First-principles data

Formula  Symmetry  Theory  Result
Ni5SbP  P4/mmm, no. 123  r2SCAN  Ni 3d PDOS at E_F (states/eV/Ni atom) 0.76; Sb 5s PDOS at E_F (states/eV/Sb atom) 0.040; Sb 5p PDOS at E_F (states/eV/Sb atom) 0.50; P 3p PDOS at E_F (states/eV/P atom) 0.37
Pr2Bi  I4/mmm, no. 139  r2SCAN+rVV10  average interband contribution to Im(ε) in the 800–2500 nm range 22
CrNi6Ir  I4/mmm, no. 139  r2SCAN  reflectivity at 450 nm 69 %; reflectivity at 550 nm 67 %; reflectivity at 633 nm 68 %; reflectivity at 650 nm 69 %
Mg2BN2Cl  Pbca  r2SCAN  electron effective mass m* 0.42 m₀
Rb3Ce(PO4)2  P-3m1, no. 164  r2SCAN+U  number of electrons in occupied 3p states per P atom 1.1; barycentre of the filled part of the P 3p band referenced to the valence band edge E_v -6.85 eV; number of electrons in occupied 2p states per O atom 5.0; barycentre of the filled part of the O 2p band referenced to the valence band edge E_v -4.59 eV
NaAgPuBr6  P-31c  r2SCAN+U  number of electrons in occupied 4d states per Ag atom 9.9; barycentre of the filled part of the Ag 4d band referenced to the valence band edge E_v -1.89 eV; number of electrons in occupied 6d states per Pu atom 2.3; number of electrons in occupied 5f states per Pu atom 4.9; barycentre of the filled part of the Pu 5f band referenced to the valence band edge E_v -2.11 eV; number of electrons in occupied 4p states per Br atom 5.3
C6H18MnN4Se3Sn  P-1  r2SCAN+rVV10  average Bader volume of N 12.2 Å³; average Bader volume of H 5.6 Å³; average Bader volume of Mn 12.1 Å³; average Bader volume of Sn 20.7 Å³; average Bader volume of C 7.6 Å³; average Bader volume of Se 37.2 Å³
Dy2Au2Sn  P42/mnm, no. 136  r2SCAN  CIELAB lightness 82; a* coordinate in CIELAB color space -1; colour coordinate b* 3; chroma in the CIE L*a*b* colour space 3